Computed values

Hf2ZrIn3C6 (#10) by MS2 (remark: doubtful: it includes the strain energy of another functional's geometry) => ΔH_mix relative to ZrInC2 (P2/m) and HfInC2 (P2/m) -2.096 meV atom⁻¹